Computed values

r²SCAN+rVV10 run on SiCl4 on α-quartz SiO2(0001) with 9.7 F per nm², adsorbed without dissociation, 0.70/nm² finished: surface deformation energy = 0.01 eV, adsorbate preparation energy = 0.00 eV, interaction energy between the deformed adsorbate and the deformed surface = -0.31 eV, nonlocal correlation contribution to the adsorption energy (dispersion) = -0.24 eV, adsorption-induced change in zero-point energy = 0.01 eV, highest harmonic ν̃ of the adsorbate = 614 cm^-1
r²SCAN+rVV10 run on H2O adsorbed on β-Si3N4(0001) with 6.0 NH2 and 6.0 NH per nm², coverage 0.67 per nm², intact finished: surface deformation energy = 0.23 eV, adsorbate preparation energy = 0.02 eV, interaction energy between the deformed adsorbate and the deformed surface = -0.82 eV, nonlocal correlation contribution to the adsorption energy (dispersion) = -0.12 eV, adsorption-induced change in zero-point energy = 0.11 eV, highest harmonic ν̃ of the adsorbate = 3458 cm^-1